wadeite-type Rb₂TiSi₃O₉; r2SCAN; incompressibility: 80 GPa
Mn₇O₁₂ (Im3̄, No. 204); r2SCAN+U; average QTAIM atomic volume of Mn: 7.5 Å^3; average QTAIM atomic volume of O: 11.4 Å^3
Ag₅Cu₃F₁₂ (P6̄2m, No. 189); r2SCAN+U; Cu magnetic moment: 0.80 μB
YPdSb₂ (P4/nmm, No. 129); r2SCAN; average net Bader charge per Y atom: 1.70 e; average net Bader charge per Pd atom: -0.65 e; average net Bader charge per Sb atom: -0.53 e
Ba₄InNbO₈ (Cmmm, No. 65); r2SCAN; slope of Eg versus pressure: -7.5 meV/GPa; computed change in band gap per unit volumetric strain: 0.82 eV; computed hydrostatic deformation potential of the lowest direct gap (dE/d ln V): 1.27 eV; bulk modulus B: 110 GPa
K₂TlSbCl₆ (R3, No. 146); r2SCAN+rVV10; main component Vzz of the EFG tensor at Tl: 2.15 ×10²¹ V/m²; asymmetry parameter of the electric field gradient at Tl: 0.00; main component Vzz of the EFG tensor at Sb: -1.79 ×10²¹ V/m²; asymmetry parameter of the electric field gradient at Sb: 0.00; magnitude of CQ(Sb): 23.5 MHz; highest nuclear quadrupole resonance frequency of antimony: 7.06 MHz
Hf₂AsSe₂ (R3̄m, No. 166); r2SCAN+rVV10; shear modulus μ: 30.7 GPa; E-modulus: 76.2 GPa; Poisson's ratio ν: 0.24; ρ: 8.59 g/cm³; bulk modulus B: 43.3 GPa; elastic anisotropy index Aᵁ: 2.6
Ti₅Zn (P6̄2m, No. 189); r2SCAN; Drude plasma frequency: 1.46 eV; vF,rms: 1.79 ×10⁵ m/s; ρ·λ: 44.1 ×10⁻¹⁶ Ω m²; ħω_p,min: 1.23 eV; ωp,max: 1.85 eV; resistivity × MFP along the best axis: 29.4 ×10⁻¹⁶ Ω m²